HSE06 predicts that Al₃Nb₃N₈ (space group Pm, no. 6) has a theoretical smallest valence-to-conduction band gap at the same k-point of 2.051 eV.